According to hybrid DFT (HSE06), nitrogen incorporated in place of oxygen in an amorphous InGaZnO4 network quenched at 3 kelvin per picosecond (parent site O, CN = 3: Ga (1.82 Å), Zn (1.91 Å), In (2.07 Å)) (remark: a learned potential made the glass; not checked against measurements, and a related check on crystals missed; one site in one model) has a reaction energy E_r for occupying the vacant O site from ½N2 (charge state going from 0 to -1, electron chemical potential at the CBM, negative if downhill) of 0.32 eV and a reaction energy E_r for occupying the vacant O site from ½N2 (charge state going from +2 to -1, electron chemical potential at the CBM, negative if downhill) of -1.34 eV.